With r²SCAN + transition-state theory with r²SCAN vibrations, we obtain for an adatom of silicon on the C11b-phase MoSi2(103) surface terminated by both Mo and Si atoms (ideal cut) (remark: this method missed its lab check on pure metals' adatoms; may include the magnetism of the slab's underside; this ideal face wouldn't be stable in equilibrium) a log10 D_defect (cm²/s) at 300 °C, ⊥ [010] of -10.2.